Computed values

Within r²SCAN+rVV10, a surface Cu atom (bonded to 9 Cu, and to O of the adsorbate; 0.1 Å above the adsorbate-free surface's top heavy atom; one of 4 alike) beside intact adsorbed O3 on clean (111) surface of copper (coverage 1.14 per nm²) (remark: at best metastable, as a reacted form is lower) is found to have a shortest Cu-Cu bond distance of 2.52 Å, a largest bond length d(Cu–Cu) of 2.62 Å and an interatomic distance of the Cu-O bond (substrate to adsorbate) of 2.04 Å.